DFT results

With DD-r2SCAN, we obtain for an antimony dopant on a gallium site (Sb_Ga) in zinc-blende GaAs (ground-state structure at each charge state q) an isotropic principal value of the elastic dipole (positive if it expands the crystal) (charge +2, Fermi level at the valence band top) of 7.6 eV.

With DFT-PBEsol, we obtain for an interstitial ruthenium atom (Ru_i) in zinc-blende GaP [#216] (at the global minimum of its migration energy profile) (remark: not checked against measurements) an isotropic principal value of the elastic dipole (positive if it expands the crystal) (charge 0) of 3.2 eV.

Calculations on a scandium dopant on an indium site (Sc_In) in zinc-blende InP (ground-state structure at each charge state q) with DD-r2SCAN yield an isotropic principal value of the elastic dipole (positive if it expands the crystal) (charge 0) of 0.6 eV.

Calculations on a bismuth dopant on a boron site (Bi_B) in c-BAs (ground-state structure at each charge state q) with DD-r2SCAN (remark: not checked against measurements) yield an isotropic principal value of the elastic dipole (positive if it expands the crystal) (charge +1, Fermi level at the valence band top) of 26.4 eV.